When cubic lead(II) titanate (Pmmm prior to relaxation) is calculated with WC, the calculated lowest direct bandgap is 1.454 eV.
When MoSTe (space group Cm) (uniaxial [001] strain of +4.5%, laterally clamped) is calculated with PBE0@PBE, the calculated lowest direct bandgap is 1.976 eV.
As measured, unstrained ScN (rock-salt, Fm-3m) has a smallest direct gap of 2.1 eV. When scandium(III) nitride (space group P6_3mc) (lattice parameters set to GaN values) is calculated with GW (G0W0@PBE), the calculated lowest direct bandgap is 4.133 eV.
We ran HSE06@PBE on AlB5N6 (space group P-62m) (+3% uniaxial strain parallel to [1-100]) and found that its calculated lowest direct bandgap is 5.155 eV.
When TiSiC2 (space group P3m1) (+2% equibiaxial strain in (0001), other strain components zero) is calculated with PBE0, the calculated lowest direct bandgap is 2.397 eV.
Experiment gives unstrained CuI (zincblende, F-43m) a band gap of 3.1 eV. We ran PBE0 on tetragonal copper monoiodide (+1% uniaxial strain parallel to [110]) and found that its calculated lowest direct bandgap is 3.460 eV.
When ordered GeS0.5Te0.5 (space group Cm) (ε_biax = -2.25% in the (100) plane) is calculated with DFT (LDA), the calculated lowest direct bandgap is 0.336 eV.
When BaAl2ZrO6 (space group I-42m) is calculated with DFT (LDA), the calculated lowest direct bandgap is 2.938 eV.
When Li4ZnCd3As4 (space group P-43m) is calculated with DFT-HSE06, the calculated lowest direct bandgap is 0.775 eV.
We ran DFT-PBE on the magnesium zinc bismuth oxide MgZnBi4O12 (space group Pm) (ε_biax = +0.8% in the (001) plane) (remark: doubtful: the gap is so narrow that the bands may be crossed or inverted) and found that its calculated lowest direct bandgap is 0.148 eV.
When Al4Te2SeS (space group Pm) (ε_biax = +0.5% in the (100) plane) is calculated with HSE06@PBE, the calculated lowest direct bandgap is 2.134 eV.
When Y6ScInN8 (space group C2/m) is calculated with DFT (LDA), the calculated lowest direct bandgap is 0.633 eV.
When AlN (P63mc) is measured, the band gap is 6.2 eV (wurtzite, 298 K). We ran DFT-r2SCAN on wurtzite aluminium nitride and found that its calculated lowest direct bandgap is 4.723 eV.
When ordered Sn0.5Si0.5O2 (space group C2) (4 GPa) is calculated with DFT-PBEsol, the calculated lowest direct bandgap is 2.852 eV.
In the lab, MgF2 (P42/mnm) shows a band gap of 12.2 eV. We ran MS2 on MgF2 (space group Pnma) and found that its calculated lowest direct bandgap is 6.443 eV.
We ran DFT-PBEsol on GeSi2N4 (space group Cc) (-2% uniaxial strain parallel to [001]) and found that its calculated lowest direct bandgap is 3.482 eV.
In experiments on CaF2 (Fm-3m), the smallest direct gap is 11.7 eV (fluorite, single crystal, Γ15-Γ1 interband transition, above exciton peak, reflection spectra). We ran GW (G0W0@PBE) on CaF2 (space group Fm-3m) and found that its calculated lowest direct bandgap is 10.69 eV.
We ran DFT-PBEsol on ordered Hf0.25Zr0.75O2 (space group Amm2) (uniaxial [100] strain of +1.5%, laterally clamped) and found that its calculated lowest direct bandgap is 4.054 eV.
When a nanosheet of Sn2PtSSe5 (+4.5% in-plane biaxial strain) is calculated with PBE0@PBE, the calculated lowest direct bandgap is 2.723 eV.
When ordered AlP0.5As0.5 (space group R3m) is calculated with SCAN, the calculated lowest direct bandgap is 2.614 eV.
We ran GW (G0W0@PBEsol) on the calcium cadmium oxide Ca3CdO4 (space group Cmmm) (-1% uniaxial strain parallel to [100]) and found that its calculated lowest direct bandgap is 4.467 eV.
Experimentally, AlP (F-43m) at ambient pressure has a smallest direct gap of 3.6 eV (298 K). When wurtzite aluminum monophosphide (1 GPa) is calculated with GW (G0W0@PBE), the calculated lowest direct bandgap is 3.347 eV.
We ran DFT-PBEsol on ordered Si0.25Ge0.75O2 (space group Immm) (ε_biax = -3% in the (001) plane) and found that its calculated lowest direct bandgap is 3.046 eV.
We ran HSE06@PBE on CaZn2O3 (space group P3m1) and found that its calculated lowest direct bandgap is 2.541 eV.